{"compound": "α-cristobalite SiO2(101) surface with a coverage of 4.9 Cl/nm²", "system": "etch step (*O)2SiCl2 + HCl(g) + H2O(g) → (*O)SiCl3 + *OH + H2O(g) (HCl breaking the Si-O back bond, with H2O as the proton's relay; once the site has reacted with 1 HCl), A_cell = 1.63 nm²", "method": "HSE06-D3(BJ)//r²SCAN+rVV10", "vacuum-referenced energy of the slab's lowest unoccupied state after reaction and desorption of any volatile product [eV]": -1.52}